Computed values

1. AlSi3C3N (space group Pm): PET-OMat-S (machine-learned potential) volume per atom 10.6 Å3/atom